Calculated properties

bond scission of adsorbed MoOCl that gives MoCl* and O* on molybdenum (110) by r²SCAN+rVV10//rev-vdW-DF2 (remark: this method puts whole depositions too far uphill) → reaction energy relative to isolated adsorbed species, without coadsorbate interactions -0.01 eV
bare W(110), reaction [C2H5O]* + Mo(NtBu)2(NMe2)2 → NMe2* + [C2H5O]Mo(NtBu)2(NMe2) (Mo(NtBu)2(NMe2)2 = bis(tert-butylimido)bis(dimethylamido)molybdenum) at a full inhibitor layer of ethanol (bound by EtOH → C2H5O* + ½ H2; 6.7 per nm²), 1.48 nm² cell by optB88-vdW//r²SCAN+rVV10 (remark: not checked against measurements; the separated products may be too high) → reaction energy including product desorption, relative to the separated reactants 1.06 eV
the reaction CC(O)C(O)O* → CCO* + CO2* on Cu(111) by optB88-vdW//rev-vdW-DF2 (remark: not checked against measurements) → reaction energy relative to isolated adsorbed species, without coadsorbate interactions -1.60 eV
the reaction RuF* → Ru* + F* on Ru(0001) precovered with 11.8 O per nm², 1.02 nm² cell by r²SCAN+rVV10//rev-vdW-DF2 (remark: this method puts whole depositions too far uphill; the products may have a lower form, or attract) → reaction energy relative to isolated adsorbed species, without coadsorbate interactions 1.03 eV
α-cristobalite SiO2(101) with 4.9 single silanols per nm², reaction O-SiMe2(NMe2)* + O → O-SiMe2(NMeCH2)* + OH (hydrogen abstraction by a radical; following O-H* + SiMe2(NMe2)2 → O-SiMe2(NMe2)* + HNMe2; the grafted Si is bonded to one O of the surface), 1.63 nm² cell by HSE06-D3(BJ)//r²SCAN+rVV10 (remark: not checked against measurements) → E_rxn (separated products vs. separated reactants) -0.42 eV
hydrogenated amorphous silicon carbonitride (SiCN:H) with 21% H (modelled as Si46N32C26H28), reaction Si-C + H2O → Si-OH + H-C of one molecule with one Si-C bond, at one 1.92 Å bond picked for a low transition state, with the attacked Si bonded to 1 H, 1 N and 2 C, and the leaving C to 1 H and 3 Si at angles of 97°, 112° and 133° to the bond by rev-vdW-DF2 on r²SCAN+rVV10 geometries (remark: the same calculation in r2SCAN+rVV10 missed its lab check on reaction energies; the glass is a bond-switching model; this glass's gap and easiest reactions may be those of defects) → energy of reaction from the separated gas molecule and glass, negative when energetically favored -0.99 eV
surface reaction cyclo[C(CH2CH3)CH2CH2CH2CH2](ads) → cyclo[C(CH2CH3)CH2CH2CH2CH](ads) + H(ads) on Ir(211) by optB88-vdW//rev-vdW-DF2 (remark: not checked against measurements) → reaction energy relative to isolated adsorbed species, without coadsorbate interactions -0.93 eV
bare (010) surface of α-MoO3, ligand transfer O* + BBr3 → O-BBr2* + Br*, which hands Br to a top Mo atom (originally bonded to 6 O), 1.29 nm² cell by r²SCAN+rVV10 (remark: not checked against measurements; the slab may be too thin) → energy of reaction, separated reactants to product -0.11 eV
RhF6 + AlI2 → RhF5 + AlFI2 reaction with all species adsorbed on Al/Rh-terminated RhAl(110) by rev-vdW-DF2 (remark: this method puts whole depositions too far uphill; a pose with a barely broken bond is lower; a bond is so stretched that an adsorbate may be little more than its pieces) → reaction energy relative to isolated adsorbed species, without coadsorbate interactions -4.60 eV
reaction Ta((CH3)3CN)(N(CH3)2)(NH2)* + H* → Ta((CH3)3CN)(NH2)* + HN(CH3)2* on N-terminated ε-TaN(10-11) by optB88-vdW//rev-vdW-DF2 (remark: this method puts whole depositions too far uphill) → reaction energy relative to isolated adsorbed species, without coadsorbate interactions 0.85 eV
amorphous HfO2 surface bearing 6.7 OH groups per nm², reaction O-H* + Hf(NMe2)4 → O-Hf(NMe2)3* + HNMe2 (Hf(NMe2)4 = tetrakis(dimethylamido)hafnium) at a full inhibitor layer of trimethoxy(phenyl)silane (bound by SiPh(OMe)3 + H* → SiC8H11O2* + CH4O; 2.5 per nm²), less one molecule per cell,, 1.19 nm² cell by rev-vdW-DF2//r²SCAN+rVV10 (remark: not checked against measurements; a surface atom is drawn up, over an unknown barrier; one patch of a glass that a learned potential made; the reference layer relaxed to a lower form) → reaction energy from the separated reactants to the adsorbed products -0.69 eV, reaction energy including product desorption, relative to the separated reactants -0.59 eV
reaction TiCpCl2* + AlH(CH3)2Cl* → Ti(CH3)CpCl2* + AlH(CH3)Cl* on Al-terminated Al3Ti(110) by RPBE//rev-vdW-DF2 (remark: this method puts whole depositions too far uphill) → reaction energy relative to isolated adsorbed species, without coadsorbate interactions 0.74 eV
Nb(110) with 7.3 F per nm² on its terrace, etch step *NbOF + *F → NbOF2(g) (the Nb is an adatom, and takes F from the terrace), 1.23 nm² cell by r²SCAN+rVV10 (remark: not checked against measurements) → ΔE_r for forming the adsorbed products, before they desorb 0.55 eV
reaction Al(acac)(CH3)* → Al(acac)* + CH3* on Co(0001), acac: acetylacetonate by r²SCAN+rVV10//rev-vdW-DF2 (remark: this method puts whole depositions too far uphill) → reaction energy relative to isolated adsorbed species, without coadsorbate interactions -0.12 eV
NO* → N* + O* on Co/Si-terminated CoSi2(110) by r²SCAN+rVV10//rev-vdW-DF2 (remark: not checked against measurements) → reaction energy relative to isolated adsorbed species, without coadsorbate interactions -3.23 eV
reaction Ru(C6H6)(chd)* → Ru(C6H6)* + chd* on Ru/Si-terminated CsCl-type RuSi(110), chd: 1,3-cyclohexadiene by optB88-vdW//rev-vdW-DF2 (remark: this method puts whole depositions too far uphill) → reaction energy relative to isolated adsorbed species, without coadsorbate interactions -1.95 eV
PH* + * → H* + P* on Al-terminated RuAl(100), with * a surface site by RPBE//rev-vdW-DF2 (remark: not checked against measurements) → reaction energy relative to isolated adsorbed species, without coadsorbate interactions -0.81 eV
reaction Rh(EtCp)(chd)* + O* → Rh(cyclo[C(CHCH3)CHCHCHCH])(chd)* + OH* on Rh(111), chd: 1,3-cyclohexadiene by optB88-vdW//rev-vdW-DF2 (remark: this method puts whole depositions too far uphill) → reaction energy relative to isolated adsorbed species, without coadsorbate interactions -1.82 eV
reaction cyclo[CH2CH2CH2CHCHCH]* → chd* + H* on Mo/N-terminated β-Mo2N(001), chd: 1,3-cyclohexadiene by rev-vdW-DF2 (remark: not checked against measurements) → reaction energy relative to isolated adsorbed species, without coadsorbate interactions -0.29 eV
surface reaction CHNH_ads → CNH_ads + H_ads on CoSi(100), Co/Si termination by rev-vdW-DF2 (remark: not checked against measurements) → reaction energy relative to isolated adsorbed species, without coadsorbate interactions 0.29 eV
otherwise unpassivated Si(001)-(2×1), reaction Ge2H5* → GeH2* + GeH3* (decomposition of an adsorbed fragment; the group's GeH3 moves to a surface Si atom that is two bonds from its site, and its Ge atom bonds to a surface Si atom that is three or more bonds from its site) at the two atoms of one dimer (Si-Ge2H5 and Si-H), 2.36 nm² cell by HSE06-D3(BJ)//r²SCAN+rVV10 (remark: not checked against measurements; other bonds change too; the surface rearranged as it relaxed) → ΔE_rxn -0.21 eV
bare tetragonal SrTiO3(001), TiO2-ended, etch step *TiF + HF(g) → *TiF-F + H (on 1 O) (HF splitting its H-F bond; once the site has reacted with 1 HF), 1.21 nm² cell by HSE06-D3(BJ)//r²SCAN+rVV10 (remark: not checked against measurements; a surface atom is also pulled from its site) → energy of reaction, separated reactants to product -0.85 eV
the reaction AlH2(CH2CHCH2)* → AlH(CH2CHCH2)* + H* on Al/Ir-terminated IrAl(110) by r²SCAN+rVV10//rev-vdW-DF2 (remark: this method puts whole depositions too far uphill; a bond is so stretched that an adsorbate may be little more than its pieces) → reaction energy relative to isolated adsorbed species, without coadsorbate interactions -0.25 eV
SiBr2N(CH3)2* → N(CH3)2* + SiBr2* on the Si-terminated C49-TiSi2(021) surface (a < c < b) by RPBE//rev-vdW-DF2 (remark: not checked against measurements) → reaction energy relative to isolated adsorbed species, without coadsorbate interactions -0.34 eV
amorphous hydrogenated silicon nitride (SiN:H) with 20 atomic percent hydrogen (simulation cell Si44N62H26), reaction Si-N + HBr → Si-Br + H-N of one molecule with one Si-N bond, at one 1.79 Å bond picked for a low transition state, with the attacked Si bonded to 1 H and 3 N, and the leaving N to 1 H and 2 Si at angles of 119° and 126° to the bond by PBE0-D3(BJ) on r²SCAN+rVV10 geometries (remark: the same calculation in r2SCAN+rVV10 missed its lab check on reaction energies; the glass is a bond-switching model; the molecule falls apart with no barrier; the attacked bond doesn't fully break; includes a lasting rearrangement of the glass) → energy of reaction from the separated gas molecule and glass, negative when energetically favored -0.95 eV
the reaction SiF2I2* → SiF2I* + I* on Ni/Si-terminated NiSi(111) by RPBE//rev-vdW-DF2 (remark: not checked against measurements) → reaction energy relative to isolated adsorbed species, without coadsorbate interactions -1.46 eV
Cu2O(100) with 5.6 bridging OH per nm² (a model of copper's native oxide), reaction Mo(NtBu)2(NMe2)2 → Mo(NtBu)2(NMe2)* + NMe2* (with further changes of bonds; Mo(NtBu)2(NMe2)2 = bis(tert-butylimido)bis(dimethylamido)molybdenum), 1.43 nm² cell by optB88-vdW//r²SCAN+rVV10 (remark: not checked against measurements; other bonds change too) → energy change from isolated reactants to adsorbed products, surface annealed -1.89 eV
loss of one H atom from adsorbed CNH to the surface, forming CN* and H*, on Si-terminated WSi2(112) in the tetragonal phase by rev-vdW-DF2 (remark: not checked against measurements; the surface itself rearranges) → reaction energy relative to isolated adsorbed species, without coadsorbate interactions -0.20 eV
reaction CH3Cl* → CH3* + Cl* on Si-terminated ZrSi2(021) (axes c < a < b) by rev-vdW-DF2 (remark: not checked against measurements) → reaction energy relative to isolated adsorbed species, without coadsorbate interactions -2.41 eV
reaction NbH2(Cp)* → NbH2* + (Cp)* on Si-terminated NbSi2(10-12) by rev-vdW-DF2 (remark: this method puts whole depositions too far uphill; the surface itself rearranges) → reaction energy relative to isolated adsorbed species, without coadsorbate interactions 1.88 eV
surface reaction Ti(NH)Cl_ads → TiNCl_ads + H_ads on TiN(100), N/Ti termination by r²SCAN+rVV10//rev-vdW-DF2 (remark: this method puts whole depositions too far uphill) → reaction energy relative to isolated adsorbed species, without coadsorbate interactions 0.77 eV
vitreous Na2Si2O5, reaction Si-O + H2O → Si-OH + H-O of one molecule with one Si-O bond, at one 1.57 Å bond picked for a low transition state, with the attacked Si bonded to 4 O, and the leaving O to 1 Si and 3 Na at angles of 119°, 119° and 120° to the bond by PBE0-D3(BJ) on r²SCAN+rVV10 geometries (remark: the same calculation in r2SCAN+rVV10 missed its lab check on reaction energies; a learned potential made the glass; other bonds change too; the search is unsure in glasses with a metal; the attacked bond doesn't fully break) → energy of reaction from the separated gas molecule and glass, negative when energetically favored -0.31 eV